Q: What does RPBE//r²SCAN+rVV10 give for the reaction H(g) → H(surface) on restructured bare (0001) surface of β-Si3N4 following adsorption of 2.7 hydrogen atoms per square nanometer (simulation cell with a 1.50 nm² cross-section parallel to the surface) (remark: not checked against measurements; its edge-sharing tetrahedra may be unusually reactive)?
A: The mean reaction energy (from zero up to this coverage) is -3.52 eV.

Task: estimate the r²SCAN+rVV10 result for a shorted capacitor of tetragonal (P4mm) PbZr0.5Ti0.5O3 (001) between Ru(0001) electrodes (11 cation planes thick, ending in (Zr,Ti)O2, ordered alloy, hcp Ru strained to fit the film, abrupt single-domain model, at the interface that the polarization points away from) (remark: not checked against measurements).
Answer: distance from the film's outermost cations to the electrode's first plane 2.48 Å, buckling of the electrode's first plane 0.24 Å, Bader charge of the nearer half of the electrode 2.59 e/nm², mean Bader charge of the film's outermost O -1.20 e and greatest height of the film's O beyond its outermost cations 0.68 Å

Task: estimate the rev-vdW-DF2 result for Ir(hfac)(CO)2* → Ir(CF3C(O)CC(CF3)O)(CO)2* + H* on Ir(211) with 7.7 CO nm⁻² preadsorbed (1.82 nm² cell, hfac: hexafluoroacetylacetonate).
Answer: C-H distance in the transition state (breaking bond) 1.58 Å, magnitude of the transition state's imaginary frequency (rigid slab) 829 cm-1, net Bader charge on the adsorbate in the transition state -0.51 e and zero-point correction to the forward barrier -0.16 eV

Q: What does r²SCAN on HSE06 geometries give for the aluminum-copper pair (Al_Hf–Cu_i) in m-hafnium oxide (+3 charge state, S = 1/2, symmetry close to C1)?
A: The net spin on all the Al atoms is 0.00 electrons, the net spin on all the Cu atoms is 0.00 electrons, the net spin on all the Hf atoms is -0.03 electrons and the net spin on all the O atoms is 1.03 electrons.

Q: What does HSE06 on r²SCAN geometries give for a Ga atom (with a share of the trapped electrons; neighbours O at 1.89, 1.90 and 1.91 Å; nearest metal Zn at 2.59 Å; 1.6 Å from the defect) at an O vacancy with one H 2.5 Å away (charge -1; as H on metal; the missing O was bonded to 1 Ga and 3 Zn; the metals nearest to the vacant site are Ga at 1.6 Å, Zn at 1.6 Å, Zn at 1.7 Å, Zn at 2.5 Å and Ga at 3.2 Å) in amorphous Ga-Zn oxide (Ga:Zn = 1:5) (remark: such values missed their lab check; a learned potential made the glass; metals trap two of the electrons, and in HSE06 such forms are almost never as stable as charge +1)?
A: The quadrupole coupling C_Q of ⁷¹Ga is -20.7 MHz and the field-gradient asymmetry η is 0.55.

Task: estimate the r2SCAN meta-GGA result for Mo (bcc) sigma-5 (310)[001] symmetric tilt boundary containing Y (solute on the Mo site 2.1 Å away from the interface plane, boundary area of 0.78 nm² per solute atom) (remark: this method missed its lab check).
Answer: segregation energy from a substitutional site in bulk Mo (negative if bound) -0.33 eV

Q: What does RPBE ΔSCF on r²SCAN+rVV10 geometries give for an F atom (bonded to Pt of the surface; one of 2 alike) of reacted F2 (split into 2 × F (on Pt)) on adsorbate-free Pt (111) facet (surface concentration Γ = 0.94 nm⁻²) (remark: its lab check passed, but had no case like this; other products may be lower)?
A: The core-level F 1s binding energy (from the Fermi level, calibrated to one measured line) is 681.38 eV.

Q: What does r²SCAN+rVV10 give for an unsupported (111) nanosheet comprising 2 cationic layers of orthorhombic Pca21-Hf0.5Zr0.5O2 (P ∥ c, alternating Hf/Zr planes, 4 H2O(ads) per face and 1 H⁺ moved (P+ face → P− face) per 45 Å²) (remark: not checked against measurements; some molecules are loosely bound and turn easily; sensitive to the arrangement of H; the k-mesh can miss a band edge)?
A: The electron affinity (polarization's negative face) is 0.73 eV.

Task: estimate the r2SCAN meta-GGA result for a Ga atom (bonded to 4 O; 3.99 Å from the defect) at interstitial H (charge -1; as a hydroxyl; nearest metals Zn at 2.5 Å, Zn at 2.5 Å, In at 2.7 Å, Ga at 2.7 Å and Zn at 3.2 Å) in amorphous mixed oxide of indium, gallium and zinc in the atomic proportions 2:1:3 (remark: not checked against measurements; a learned potential made the glass; it may ionize in a larger cell; metals trap two of the electrons, and in HSE06 such forms are almost never as stable as charge +1; without the cell's charged background, about 0.2 eV higher per unit of positive charge; with the core hole its sign may differ).
Answer: initial-state Ga 1s binding-energy shift (relative to its element's mean in the defect-free film) 0.17 eV and initial-state Ga 1s binding-energy shift (relative to the same atom without the defect) 0.14 eV

Task: estimate the RPBE ΔSCF on r²SCAN+rVV10 geometries result for an O atom (in C3NiO3; bonded to C; O-C 1.14 Å) of the adsorbed product of the step Ni(CO)4 → Ni(CO)3* + CO* on adsorbate-free Rh (111) facet (surface concentration Γ = 1.01 nm⁻²) (remark: not checked against measurements; the product may have lower forms; a charge-transfer final state, so the main line may lie higher).
Answer: core-level O 1s binding-energy shift (relative to O bonded to C in gaseous Ni(CO)4, after adding the adsorbate-free surface's work function) -2.59 eV

Q: What does LAK on r²SCAN geometries give for a Ga atom (bonded to 4 O; 3.96 Å from the defect) at an O vacancy holding one H (charge -1; as H on metal; the missing O was bonded to 2 In and 2 Zn; nearest metals In at 2.0 Å, Zn at 2.0 Å, In at 2.1 Å, Zn at 2.3 Å and Ga at 3.4 Å) in amorphous mixed oxide of indium, gallium and zinc in the atomic proportions 2:1:2 (remark: such values missed their lab check; a learned potential made the glass; it may ionize in a larger cell; metals trap two of the electrons, and in HSE06 such forms are almost never as stable as charge +1)?
A: The quadrupole coupling C_Q of ⁷¹Ga is -18.6 MHz.

Q: What does r²SCAN+rVV10 give for the polar Pca2₁ phase of HfO2 with 6.25 cat.% Lu and compensating vacancies on 1.56% of O sites (in-plane lattice fixed to the polar phase's (001) plane at -2% biaxial strain, most stable orientation of this phase, one Hf30Lu2O63 special quasirandom structure) (remark: not checked against measurements)?
A: The shortest edge of the pseudocubic cell is 4.929 Å, the middle edge of the pseudocubic cell is 5.134 Å and the longest edge of the pseudocubic cell is 5.260 Å.

Task: estimate the harmonic transition-state theory on optB88-vdW//rev-vdW-DF2 result for the reaction Ti(cyclo[CCHCHCHCHCH])(C6H6)* → Ti(C6H6)* + cyclo[CCHCHCHCHCH]* on Si-terminated TiSi(210) (axes b < c < a) (remark: the same calculation in rev-vdW-DF2 missed its lab check on barriers; the saddle has no imaginary mode on a rigid slab).
Answer: log10 of the backward rate constant in s⁻¹ (300 °C, per site at unit coverages) 7.8

Task: estimate the CCSD(T)//ωB97X-D3(BJ) result for the gas-phase reaction Sn(CH3)4 + HCl → Sn(CH3)3Cl + CH4.
Answer: reaction enthalpy at 298 K -124.9 kJ/mol

Q: What does r2SCAN meta-GGA give for Mo on Zn's site in wurtzite ZnO (P63mc) (net spin 0 μB at charge +4 and 1 μB at charge +3) (remark: an unsure charge correction; one charge would lose its carrier to a band; this method missed its lab check)?
A: The transition level above valence band (+4/+3) is -0.26 eV and the transition level below conduction band (+4/+3) is 1.51 eV.

Task: estimate the RPBE//rev-vdW-DF2 result for decomposition of adsorbed Hf(HBr)(NH2)Br2 to adsorbed Hf(NH2)Br2 and adsorbed HBr on Hf/N-terminated HfN(100) (remark: a structure isn't fully relaxed; a bond is so stretched that an adsorbate may be little more than its pieces; freeing the products takes more than this barrier; the barrier may be far too high, as the path may not begin at the reactant's lowest pose; only an estimate, as no saddle converged; a reactant or product has no intact minimum).
Answer: activation barrier from the adsorbed reactant 0.26 eV

Task: estimate the RPBE//rev-vdW-DF2 result for the reaction TiCp2* + H* → Ti(Cp)* + CpH* on Si/Ti-terminated C54-TiSi2(131) (axes a < b < c) (remark: an adsorbate's ring lies on the surface, and has nearly left its metal; only an estimate, as no saddle converged).
Answer: activation barrier from the separately adsorbed reactants 1.79 eV

Q: What does TASK give for V_P near the interface of an Al2O3 layer on the In-terminated InP(001) surface (7.9 Å into the InP from interface 2, the lower cation-terminated (001) face of InP against Al2O3, at a site bonded to 4 In) (remark: one site in one model; one charge is only metastable; the same calculation in HSE06 missed its lab check)?
A: The transition level above valence band of InP (+3/+1) is -0.07 eV and the transition level above valence band of InP (+2/+1) is -0.28 eV.

Q: What does r2SCAN meta-GGA give for an excess hydrogen atom in a-W2C (not ZPE-corrected, mean across cells) (remark: not checked against measurements; for H in metallic glasses such barriers are mostly above the measured ones; a learned potential made the glass)?
A: The activation energy of permeation (per atom, from H2 gas) is 0.83 eV and the activation energy of diffusion is 0.89 eV.

Task: estimate the r2SCAN meta-GGA result for an In atom (bonded to 6 O at 2.13 to 2.33 Å) in In-Zn-O in the amorphous phase (In:Zn at. ratio 1:5) (undefected host, quenched structure no. 6) (remark: such values missed their lab check, which had only other elements; a learned potential made the glass).
Answer: quadrupole coupling C_Q of ¹¹⁵In -165 MHz and field-gradient asymmetry η 0.17

Q: What does rev-vdW-DF2 give for solid Mn(C6H5O)(CO)3 (C6H5O has SMILES [O-]C=C1C=CC=C1) (molecular crystal, space group P21/c, 4 formula units per primitive cell)?
A: The mean Mn-C bond length is 2.008 Å, the shortest intermolecular O-H contact is 2.35 Å, the shortest intermolecular O-C contact is 3.08 Å, the shortest intermolecular C-H contact is 2.92 Å and the shortest intermolecular Mn-O contact is 4.07 Å.

Q: What does DD-PBE0 on HSE06 geometries give for Li on Al's site next to Si on Al's site in wurtzite AlN (P63mc) (charge 0, spin 1/2, about C1 symmetry)?
A: The net spin on all the Al atoms is 0.00 electrons, the net spin on all the Li atoms is 0.02 electrons, the net spin on all the N atoms is 0.98 electrons and the net spin on all the Si atoms is 0.00 electrons.

Q: What does harmonic transition-state theory on r²SCAN+rVV10//rev-vdW-DF2 give for the reaction NbCl5* + Si* → NbCl4* + SiCl* on Si-terminated NbSi2(10-12) precovered with 13.7 Si per nm² (1.53 nm² cell) (remark: the same calculation in rev-vdW-DF2 missed its lab check on clean surfaces' barriers; a ligand has nearly left the adsorbed molecule; the surface itself rearranges; the layer has a lower arrangement that the search missed; may be too fast, as any rise to the separated fragments isn't counted)?
A: The log10 of the forward rate constant in s⁻¹ (200 °C, per site at unit coverages) is 2.6, the log10 of the forward rate constant in s⁻¹ (300 °C, per site at unit coverages) is 4.4 and the log10 of the forward rate constant in s⁻¹ (400 °C, per site at unit coverages) is 5.7.

Task: estimate the HSE06 on r²SCAN geometries result for an In atom (neighbours O at 2.09, 2.09, 2.11, 2.20 and 2.26 Å; nearest metal Zn at 3.21 Å; 4.7 Å from the defect) at an O vacancy holding one H (charge 0; as H on metal; the missing O was bonded to 3 In; nearest metals In at 2.0 Å, In at 2.3 Å, Zn at 2.8 Å, In at 2.8 Å and Zn at 3.2 Å) in amorphous In-Zn oxide (In:Zn = 1:1) (remark: a learned potential made the glass; it may ionize in a larger cell; this form is never the stable one in HSE06).
Answer: net s spin on the atom (in its PAW sphere) 0.003 electrons, net p spin on the atom (in its PAW sphere) 0.001 electrons and net d spin on the atom (in its PAW sphere) 0.001 electrons